a collision-limit estimate on ωB97M-V//PBE0-D3(BJ) run on gas-phase reaction Ir(acac)(C4H6) → Ir(acac) + butadiene, C4H6: butadiene, acac: acetylacetonato (remark: not checked against measurements) finished: log10 k∞ (s⁻¹), upper bound, 200 °C = -24.1, log10 k∞ (s⁻¹), upper bound, 300 °C = -16.4, log10 k∞ (s⁻¹), upper bound, 400 °C = -11.0
optB88-vdW//rev-vdW-DF2 run on the reaction Al(CH3CH(CH2)CH3)2* + RhCl3* → Al(CH3CH(CH2)CH3)2Cl* + RhCl2* on Al/Rh-terminated RhAl(110) (remark: the same calculation in rev-vdW-DF2 missed its lab check) finished: barrier height from the separately adsorbed reactants = 0.65 eV